Simulation summary

When BaSnAs2O6 (R-3m) is calculated with PBEsol, the density is 5.53 g/cm³.